First-principles data

amorphous InGaZnO4 of low density (5.24 g/cm³), In atom (neighbours O at 2.08, 2.09, 2.16 and 2.16 Å; H at 1.87 Å; nearest metal Ga at 3.17 Å; 1.87 Å from the defect) at an O vacancy holding one H (charge +1; as H on metal; the missing O was bonded to 2 In and 1 Ga; nearest metals In at 2.0 Å, Ga at 2.0 Å, In at 2.1 Å, Ga at 3.0 Å and In at 3.5 Å) / HSE06 on r²SCAN geometries (remark: such values missed their lab check, which had only other elements; a learned potential made the glass; the sign means little, as η is near 1) / C_Q (e²qQ/h) of ¹¹⁵In: -280 MHz / quadrupole asymmetry parameter η: 0.92